Simulation summary

CrMnF4 (010) surface (space group P21/c, no. 14), F-terminated, with F and MnCr beneath; r2SCAN+U; theoretical electronic band gap of the surface: 1.93 eV
copper(II) hexafluorozirconate (CuZrF6) (space group P-1, no. 2), (100) slab, terminated by half a layer of Cu, with F beneath; r2SCAN meta-GGA; theoretical electronic band gap of the surface: 1.18 eV
Zr2N2Se (10-12) surface (space group P63/mmc, no. 194), Zr-terminated, with N beneath; r2SCAN meta-GGA; theoretical electronic band gap of the surface: 0.00 eV
SnCsSe3 (11-1) surface (space group P-1, no. 2), Se-terminated, with Se and SnSe beneath; r2SCAN+rVV10; theoretical electronic band gap of the surface: 1.33 eV